Computed values

compound & case & theory & remark & ΔE$_{ads}$ (negative means binding) [eV] \\
\hline
NO on Si(100)-(2×1) where every dimer carries one NH$_{2}$ on one atom and one H on the other, the NH$_{2}$ always on the same side of the row & non-dissociative adsorption, θ = 0.85 nm⁻² & r2SCAN+rVV10 & not checked against measurements; at best metastable, as a reacted form is lower in r2SCAN+rVV10 & -0.22 \\